r2SCAN run on Ba1 Be13 (Fm-3c) finished: volume = 10.7 Å³/atom